Computed values

DFT (PBEsol) predicts that Ni4SiGe3 in Pm (+1% uniaxial strain along [010]) has a near-Fermi-level density of states (DOS, window half-width ≈ 0.2 eV) of 0.294 states/eV per atom and a stress along the uniaxial loading direction (positive for tension) of 0.876 GPa.
LAK predicts that hexagonal BNaPt3 in #191 has a near-Fermi-level density of states (DOS, window half-width ≈ 0.2 eV) of 0.284 states/eV per atom.
DFT (PBE) predicts that La4TiCAs4 in P-6m2 (at 2 GPa) (remark: doubtful) has a near-Fermi-level density of states (DOS, window half-width ≈ 0.2 eV) of 0.321 states/eV per atom.
rVV10 gives LaVS4 in P2/m (on the lattice of LaVSe4) a near-Fermi-level density of states (DOS, window half-width ≈ 0.2 eV) of 0.611 states/eV per atom, a near-E_F spin polarization of 90.20 % and a largest atomic spin magnetic moment of 1.574 Bohr magnetons.
DFT-LDA predicts that BN in P-6m2 (started as WC type) has a near-Fermi-level density of states (DOS, window half-width ≈ 0.2 eV) of 0.209 states/eV per atom and a Fermi velocity averaged over the Fermi surface of 8.813 10⁵ m/s.
DFT (PBE) predicts that TiTaW in Imma (-3.6% uniaxial strain along [001]) has a near-Fermi-level density of states (DOS, window half-width ≈ 0.2 eV) of 0.909 states/eV per atom.
DFT-LDA predicts that hexagonal MoReS4 in #187 (on the lattice of MoReSe4) has a near-Fermi-level density of states (DOS, window half-width ≈ 0.2 eV) of 0.462 states/eV per atom.
PBE+SOC predicts that orthorhombic Ge2PbSi in #25 (-0.8% uniaxial strain along [100]) has a near-Fermi-level density of states (DOS, window half-width ≈ 0.2 eV) of 0.083 states/eV per atom.